Calculated properties

Calculations on an In atom (bonded to 5 O at 2.09 to 2.15 Å) in amorphous ternary oxide containing indium and zinc in a mole ratio of 1 to 3 (defect-free, quenched sample 7) with r2SCAN (remark: such values missed their lab check, which had only other elements; a learned potential made the glass) yield a nuclear quadrupole interaction constant C_Q(¹¹⁵In) of 192 MHz and an electric field gradient asymmetry parameter of 0.15.
With RPBE on r²SCAN geometries, we obtain for vacancy-mediated migration of Ni in RuTi (space group Pm3̄m, no. 221) (on Ti's site, paired with a vacancy of Ti) (remark: the same calculation in r2SCAN missed its lab check; an upper bound) an activation energy of diffusion at a fixed vacancy concentration of 2.61 eV.
With LDA, we obtain for wurtzite ZnO co-doped with Li (16.7% of cation sites) and Ga (16.7% of cation sites) (stress-free, one quasi-random Zn32Li8Ga8O48 cell, single domain) (remark: not checked against measurements) a stiffness matrix element C11 of 187 GPa, a stiffness matrix element C12 of 106 GPa, a stiffness matrix element C13 of 93 GPa, a stiffness matrix element C33 of 190 GPa and a stiffness matrix element C44 of 38 GPa.
With HSE06+D3(BJ)//r²SCAN+rVV10, we obtain for the Nb_4 cluster on α-cristobalite SiO₂(101) (2.4 OSiMe3/nm², 2.4 OH/nm²) (lowest form found, unreacted with the surface) (remark: the same calculation in r2SCAN+rVV10 missed its lab check; an atom lies within the surface; may include a change of the surface itself; rests on an intact structure that is metastable against reacting with the surface) an energy gain per atom on clustering of isolated adatoms (positive if clustering is favorable) of 2.41 eV.
With r²SCAN molecular dynamics, we obtain for one impact of a neutral 50 eV Ar atom on clean (110) surface of tungsten (incident at 30° from the normal, on a line that passes 0.55 Å from W at the top and 0.63 Å from W 2.1 Å below the top, slab at 0 K, depths below the host's highest atom, negative above it) (remark: one trajectory, not a mean) an increase in potential energy at t = 24.4 fs of 34.75 eV, an increase in potential energy at t = 30.1 fs of 7.91 eV, an increase in potential energy at t = 41.4 fs of 5.26 eV, an increase in potential energy at t = 52.2 fs of 9.96 eV, an increase in potential energy at t = 57.7 fs of 10.86 eV and an increase in potential energy at t = 68.5 fs of 10.18 eV.
Calculations on Sc at the Σ = 9 (114)[11̄0] symmetric tilt grain boundary in bcc Mo (substituting for Mo, 1.19 solute atoms per nm²) with PBEsol + Landauer transport (remark: the same calculation in r2SCAN missed its lab check on pure metals' clean boundaries; may not be converged) yield a solute-induced increase in specific grain boundary resistance of 0.005 fΩ m², an area-normalized resistance of 0.844 fΩ m², a ⟨R⟩, average electron reflection probability of 51.7 % and an area-normalised Landauer conductance, G/A of 0.6128 ×10¹⁵ S/m².
With PBE0-D3(BJ) on r²SCAN+rVV10 geometries, we obtain for the reaction Si-Si + CH3OH → Si-OCH3 + H-Si of one molecule with one Si-Si bond in hydrogenated amorphous Si network (H₁₂Si₁₀₈) in which 10% of the atoms are H (at one 2.43 Å bond picked for a low product, with the attacked Si bonded to 4 Si, and the leaving Si to 4 Si at angles of 62°, 91° and 119° to the bond) (remark: barely checked against measurements; a learned potential made the glass; other bonds change too; some cells of the glass have a lower form; probably about 0.2 eV too low, to judge by coupled cluster on molecules; a higher saddle may lie on the way) a saddle-point energy (isolated molecule + pristine glass taken as zero) of 1.42 eV.
Calculations on a C(N)-C(B) pair in h-boron nitride (space group P6₃/mmc, no. 194) (at the measured lattice, charge +1, spin 1/2, about C2v symmetry, nucleus: N with 1 C at 1.36 Å and 2 B at 1.48 to 1.51 Å, 2.41 Å from the atom with the most spin, mean of 2 alike) with HSE06 yield a p-projected spin magnetization within the atom's PAW sphere of 0.051 electrons.
Calculations on a W atom (bonded to 4 N, and to Ni of the surface) of intact adsorbed W(NtBu)2(NMe2)2 on clean NiSi(010) (Pnma setting, b the shortest axis) (coverage 0.44 per nm²) with RPBE ΔSCF on r²SCAN+rVV10 geometries (remark: its lab check passed, but had no case like this; the thin slab distorts; the surface is metastable, as it has a lower form; partly dissociated, with a bond stretched by over 18%; its calibration, in a metal, may not carry over; less sure for a transition metal in a compound) yield a W 4f7/2 core-level binding energy relative to EF (calibrated against one experimental peak) of 32.41 eV.
With DD-r²SCAN, we obtain for a B(Si)-B(Si) pair in disilicon dinitride oxide (space group Cmc2₁, no. 36) (in its lowest form at each charge) (remark: the supercell may bias an open shell's anisotropy; not checked against measurements) a lowest of the three principal elastic dipole components, charge -1, Fermi level pinned to the VBM (positive = lattice dilation) of -17.1 eV, an intermediate principal value of the force dipole tensor (elastic dipole, positive for dilation of the crystal) in the -1 charge state, EF at the valence band top of -14.1 eV and a P1 in the -1 charge state for EF = Ev (elastic dipole principal values ordered P1 ≥ P2 ≥ P3, positive for dilatation of the crystal) of -13.0 eV.
With PBE0-D3(BJ)//ωB97X-D3(BJ), we obtain for the gas-phase dissociation MnCp(CO)2(N2) → MnCp(CO)(N2) + CO (remark: not checked against measurements; the double hybrid and the other functionals disagree; a ground state's spin is unsure) a BDE(0 K) of 1.74 eV.
With r²SCAN+rVV10, we obtain for La–Sc co-doped polar o-phase ZrO₂ (Pca2_1) with La on 3.12% and Sc on 3.12% of cation sites, compensated by vacancies on 1.56% of O sites (stress-free, one quasi-random Zr30LaScO63 cell) an average transverse effective charge Z*T of La of 4.27 e, an average transverse effective charge Z*T of Zr of 5.35 e, an average transverse effective charge Z*T of Sc of 4.06 e and an average transverse effective charge Z*T of O of -2.68 e.